Simulation summary

CoNiAl12 (P-1), +2.4% uniaxial strain along [001] | DFT-r2SCAN | volume 15.2 A^3/atom
monoclinic ClFH4Rb6 (C2/m) | optB88-vdW | calculated VBM–CBM gap 3.18 eV
rhombohedral Al2Ga4PSb5 (R3), -1.5% biaxial strain in the (10-10) plane | mTASK | calculated VBM–CBM gap 0.71 eV
tetragonal Bi4CdGeIn2 (I-42m) | SCAN | density of states N(E) averaged over approximately EF ± 0.2 eV 0.126 states/eV per atom